With PET-OMat-S (machine-learned potential), we obtain for PtAuPdCu3 (space group I4/mmm, tetragonal) a bulk modulus B of 161 GPa.
Calculations on Zn4Te3Se (space group R-3m) with PET-MAD-S 1.6+D3(BJ) (machine-learned potential) yield a shear modulus (VRH average) of 16.51 GPa, a VRH Young's modulus of 41.39 GPa, a stiffness matrix element C11 of 82.22 GPa, a stiffness matrix element C12 of 26.77 GPa, a stiffness matrix element C13 of 9.04 GPa and a stiffness matrix element C33 of 31.97 GPa.
With r2SCAN+SOC, we obtain for Ta5Ru6Pt (space group Immm) (remark: doubtful: it includes the strain energy of another functional's geometry) a formation energy of -0.44 eV atom⁻¹.
With LDA (VWN), we obtain for Pd4Pt4In (space group I4/mmm, tetragonal) (remark: doubtful: it includes the strain energy of another functional's geometry) a ΔE_mix vs. I4/mmm Pt8In and I4/mmm Pd8In of -33.82 meV/atom.